interstitial molecular N2 in amorphous gallium zinc oxide (Ga:Zn = 1:5) (mean over sites beside voids, Fermi level at the conduction band minimum, against N2 gas) was studied in HSE (remark: a learned potential made the glass; not checked against measurements; without dispersion), where its E_form, charge state 0 equals 1.13 eV.
gaseous AlHCl2 was studied in PBE0-D3(BJ), where its static dipole moment equals 1.05 D, its E(HOMO) equals -9.34 eV, its theoretical frontier orbital energy gap equals 7.85 eV, its zero-point energy equals 25.9 kJ mol⁻¹ and its S°(298 K) equals 289 J/(mol K).